{"formula": "MnRuAs", "sg": "P6̄2m", "xc": "r²SCAN", "spin polarisation of the current [%]": -45, "lowest plasma frequency of any direction [eV]": 2.10, "highest plasma frequency of any direction [eV]": 4.04, "resistivity times mean free path [10⁻¹⁶ Ω m²]": 29.7, "resistivity times mean free path, along the best axis [10⁻¹⁶ Ω m²]": 15.1, "resistivity times mean free path, along the worst axis [10⁻¹⁶ Ω m²]": 57.3}
{"formula": "FeCu₃", "sg": "P4/mmm", "xc": "r²SCAN", "spin polarisation of the current [%]": 0.0, "lowest plasma frequency of any direction [eV]": 2.87, "highest plasma frequency of any direction [eV]": 4.59, "resistivity times mean free path [10⁻¹⁶ Ω m²]": 11.1, "resistivity times mean free path, along the best axis [10⁻¹⁶ Ω m²]": 8.9, "resistivity times mean free path, along the worst axis [10⁻¹⁶ Ω m²]": 21.5}